Computed values

| Formula | Symmetry | System | Method | E$_{vac}$ − E$_F$ [eV] |
|---|---|---|---|---|
| orthorhombic SrCo$_2$GeN | Cmcm | (100) face, d$_{slab}$ = 7.8 Å | GGA-PBEsol | 3.75 |